ordered Hf0.75Zr0.25N (space group P-6m2); r²SCAN; stiffness matrix element C33: 567.0 GPa; stiffness matrix element C44: 127.9 GPa; Poisson's ratio (Voigt–Reuss–Hill average): 0.243; polycrystalline longitudinal elastic wave velocity vl: 6.412 km/s; aggregate shear-wave velocity VS: 3.734 km/s; θD^el: 542.9 K
w-BN (space group P6_3mc), at 8 GPa; GGA-PBEsol; stiffness matrix element C33: 1115 GPa; stiffness matrix element C44: 341.7 GPa; Poisson's ratio (Voigt–Reuss–Hill average): 0.134; polycrystalline longitudinal elastic wave velocity vl: 16.33 km/s; aggregate shear-wave velocity VS: 10.62 km/s; θD^el: 1933 K; vs observed: BN (cubic, F-43m) at ambient pressure: Poisson's ratio 0.15; BN (w-BN (wurtzite), P63mc) at ambient pressure: Debye temperature 1460 K; BN (wurtzite, P63mc) at ambient pressure: longitudinal speed of sound 16000 m/s, or 16 km/s (orientational average, inelastic X-ray scattering), transverse speed of sound 11450 m/s, or 11.45 km/s (orientational average, inelastic X-ray scattering)
Se2TlY (space group R-3m); GGA-PBEsol; stiffness matrix element C33: 77.84 GPa; stiffness matrix element C44: 31.12 GPa; Poisson's ratio (Voigt–Reuss–Hill average): 0.256; polycrystalline longitudinal elastic wave velocity vl: 3.438 km/s; aggregate shear-wave velocity VS: 1.968 km/s; θD^el: 214.9 K
ScAu (space group R-3m); GGA-PBEsol; stiffness matrix element C33: 192.9 GPa; stiffness matrix element C44: 36.12 GPa; Poisson's ratio (Voigt–Reuss–Hill average): 0.343; polycrystalline longitudinal elastic wave velocity vl: 4.026 km/s; aggregate shear-wave velocity VS: 1.968 km/s; θD^el: 247.1 K
AsNaSn (space group P6_3mc); GGA-PBEsol; stiffness matrix element C33: 36.19 GPa; stiffness matrix element C44: 12.91 GPa; Poisson's ratio (Voigt–Reuss–Hill average): 0.251; polycrystalline longitudinal elastic wave velocity vl: 3.446 km/s; aggregate shear-wave velocity VS: 1.987 km/s; θD^el: 218.9 K
RbS2Y (space group R-3m); GGA-PBEsol; stiffness matrix element C33: 83.49 GPa; stiffness matrix element C44: 28.24 GPa; Poisson's ratio (Voigt–Reuss–Hill average): 0.244; polycrystalline longitudinal elastic wave velocity vl: 4.762 km/s; aggregate shear-wave velocity VS: 2.772 km/s; θD^el: 307.4 K
Be (space group P6_3/mmc); GGA-PBEsol; stiffness matrix element C33: 382.6 GPa; stiffness matrix element C44: 168.2 GPa; Poisson's ratio (Voigt–Reuss–Hill average): 0.055; polycrystalline longitudinal elastic wave velocity vl: 13.23 km/s; aggregate shear-wave velocity VS: 9.076 km/s; θD^el: 1480 K; vs observed: C33 336.4 GPa (single crystal, 298 K, adiabatic), C44 165.8 GPa (hexagonal, single crystal, 150 K), Poisson's ratio 0.08 (I-70A commercial grade), longitudinal speed of sound 12900 m/s (298 K), transverse speed of sound 8880 m/s (293 K), Debye temperature 1000 K (hcp, moderate-temperature value)
InAlN2 (space group R-3m), on the lattice of ScAlN2; DFT-LDA; stiffness matrix element C33: 588.4 GPa; stiffness matrix element C44: 177.4 GPa; Poisson's ratio (Voigt–Reuss–Hill average): 0.254; polycrystalline longitudinal elastic wave velocity vl: 8.517 km/s; aggregate shear-wave velocity VS: 4.888 km/s; θD^el: 764.1 K
Al4Sr (space group I4/mmm); GGA-PBEsol; stiffness matrix element C33: 126.5 GPa; stiffness matrix element C44: 18.05 GPa; Poisson's ratio (Voigt–Reuss–Hill average): 0.322; polycrystalline longitudinal elastic wave velocity vl: 5.454 km/s; aggregate shear-wave velocity VS: 2.796 km/s; θD^el: 334.0 K
BeCu (space group R-3m); GGA-PBEsol; stiffness matrix element C33: 333.6 GPa; stiffness matrix element C44: 65.89 GPa; Poisson's ratio (Voigt–Reuss–Hill average): 0.290; polycrystalline longitudinal elastic wave velocity vl: 6.348 km/s; aggregate shear-wave velocity VS: 3.452 km/s; θD^el: 541.8 K
Ru2Ta3W (space group P4/mmm); GGA-PBEsol; stiffness matrix element C33: 428.3 GPa; stiffness matrix element C44: 97.30 GPa; free-carrier plasma energy averaged over all directions: 3.942 eV; unscreened plasma energy in the basal plane: 4.325 eV; ħω_p,c: 3.033 eV; direction-averaged ρλ: 13.05 10⁻¹⁶ Ω m²
BaTiF6 (space group R-3m); r²SCAN; stiffness matrix element C33: 121.0 GPa; stiffness matrix element C44: 18.36 GPa; Poisson's ratio (Voigt–Reuss–Hill average): 0.298; polycrystalline longitudinal elastic wave velocity vl: 4.694 km/s; aggregate shear-wave velocity VS: 2.516 km/s; θD^el: 345.0 K
C2Ta2VW (space group P3m1); GGA-PBEsol; stiffness matrix element C33: 495.8 GPa; stiffness matrix element C44: 116.9 GPa; free-carrier plasma energy averaged over all directions: 4.386 eV; unscreened plasma energy in the basal plane: 4.280 eV; ħω_p,c: 4.593 eV; direction-averaged ρλ: 12.93 10⁻¹⁶ Ω m²
ordered In0.5Ga0.5N (space group R-3m); GGA-PBEsol; stiffness matrix element C33: 413.6 GPa; stiffness matrix element C44: 108.3 GPa; Poisson's ratio (Voigt–Reuss–Hill average): 0.300; polycrystalline longitudinal elastic wave velocity vl: 6.328 km/s; aggregate shear-wave velocity VS: 3.381 km/s; θD^el: 505.7 K
AsCuLi2 (space group P6_3/mmc); GGA-PBEsol; stiffness matrix element C33: 87.85 GPa; stiffness matrix element C44: 27.05 GPa; Poisson's ratio (Voigt–Reuss–Hill average): 0.212; polycrystalline longitudinal elastic wave velocity vl: 5.088 km/s; aggregate shear-wave velocity VS: 3.075 km/s; θD^el: 414.3 K
CdPbSe2 (space group R-3m); GGA-PBEsol; stiffness matrix element C33: 86.50 GPa; stiffness matrix element C44: 30.23 GPa; Poisson's ratio (Voigt–Reuss–Hill average): 0.325; polycrystalline longitudinal elastic wave velocity vl: 3.485 km/s; aggregate shear-wave velocity VS: 1.774 km/s; θD^el: 201.7 K